First-principles data

r²SCAN predicts that the polar Pca2₁ phase of HfO₂ with 6.25 cat.% In and compensating vacancies on 1.56% of O sites ((111) film, +2% biaxial strain, Hf₃₀In₂O₆₃ SQS cell, homogeneous polarization switching with polar and spacer layers interchanged) (remark: not checked against measurements) has an energy of the reversed state relative to the start, with the dopants left in place of 2.1 meV per formula unit and a spontaneous polarization (half the charge switched along c) of 43.0 μC/cm².